First-principles data

Formula	Case	Method	Remark	Result
AlCl3 on the 0.5 ML threefold-O (2×1) precovered W(110) surface	coverage 0.88 per nm², intact	r²SCAN+rVV10 in VASP	not checked against measurements; counts from the monomer, though the vapour can be largely dimers; at best metastable, as a reacted form is lower in r2SCAN+rVV10	ΔE_ads (negative means binding) -1.96 eV
NH3(ads) on Ir(111) with an initial acetylacetonate coverage of 3.1 per nm²	1.61 nm² cell, acac: acetylacetonate	RPBE//rev-vdW-DF2	the same calculation in rev-vdW-DF2 missed its lab check on clean surfaces; the layer rearranges into a higher form than its reference, and a lower one may exist; the layer has a lower arrangement that the search missed; the search may have missed a lower arrangement of the layer	binding energy to the surface (negative if bound) 0.05 eV
AlMe2Cl adsorbed on amorphous HfO2 with 6.7 OH per nm²	coverage 0.84 per nm², intact	ωB97M-V//r²SCAN+rVV10	not checked against measurements; one small patch, and a learned potential made the glass; counts from the monomer, though the vapour can be largely dimers	ΔE_ads (negative means binding) -2.12 eV
NH3/Ge(100)-(2×1)-H (one H bonded to each dimer atom)	coverage 0.78 per nm², intact	RPA@PBEsol//r²SCAN+rVV10	not checked against measurements	ΔE_ads (negative means binding) -0.20 eV